Simulation summary

VN (space group P-6m2), dissolved Li, rich limits set by the pure elements or spontaneous vacancies, ignoring other compounds by optB86b-vdW on r2SCAN geometries (remark: not checked against measurements; this route is in doubt) → equilibrium activation energy of diffusion as an interstitial, from its most stable site (V-rich) 3.87 eV, equilibrium activation energy of diffusion as an interstitial, from its most stable site (N-rich) 6.61 eV
cassiterite (stannic oxide), substitutional Rh on the Sn site (Rh_Sn), net magnetization 1 μB (q = 0), 0 μB (q = -1) by r2SCAN (remark: such values missed their lab check) → relaxation energy (charge 0, from the geometry of charge -1) 0.62 eV, Huang Rhys factor (charge 0, from the geometry of charge -1) 9.6, effective phonon energy (charge 0, along the 0/-1 configuration coordinate) 55 meV, relaxation energy (charge -1, from the geometry of charge 0) 0.62 eV, Huang Rhys factor (charge -1, from the geometry of charge 0) 9.7, effective phonon energy (charge -1, along the 0/-1 configuration coordinate) 56 meV
α-quartz germanium oxide, N–H complex (N_O–H_i), lowest-energy configuration for each charge state by r2SCAN (remark: not checked against measurements) → relaxation volume (charge 0) 4.2 Å³, slope of the formation energy with tensile biaxial strain in the (001) plane (charge 0) -15 meV/%, slope of the formation energy with tensile strain under uniaxial stress along [100] (charge 0, minimum over orientations) -24 meV/%, slope of the formation energy with tensile strain under uniaxial stress along [100] (charge 0, maximum over orientations) 4 meV/%
the reaction Ru(C2H5)Cl3* → RuCl3* + C2H5* on Al/Ru-terminated RuAl(110) by r2SCAN+rVV10//rev-vdW-DF2 (remark: the same calculation in rev-vdW-DF2 missed its lab check; the slab's lower magnetic state isn't used; further bonds break past the saddle) → activation barrier from the adsorbed reactant 0.60 eV